Computed values

Within DD-PBE0 on HSE06 geometries, La on Al's site next to Y on Al's site in alpha-Al2O3 (R-3c) (charge -1, spin 1/2, about C1 symmetry, nucleus: Al with 6 O at 1.78 to 2.06 Å, 4.89 Å from the atom with the most spin) is found to have a quadrupole coupling eQVzz/h of ²⁷Al of -13.9 MHz and a net spin on the atom (in its Voronoi cell) of 0.008 electrons.
The Co_Al defect in wurtzite AlN (P6₃mc, #186) (charge +1, spin 5/2, about C3v symmetry, nucleus: Al with 4 N at 1.88 to 1.92 Å, 3.13 Å from the atom with the most spin, mean of 6 alike) was studied in DFT-HSE06, where its quadrupole coupling eQVzz/h of ²⁷Al equals 3.89 MHz, its field-gradient asymmetry η equals 0.63, its net spin on the atom (in its Voronoi cell) equals 0.011 electrons, its net s spin on the atom (in its PAW sphere) equals 0.001 electrons, its net p spin on the atom (in its PAW sphere) equals 0.004 electrons and its net d spin on the atom (in its PAW sphere) equals 0.004 electrons.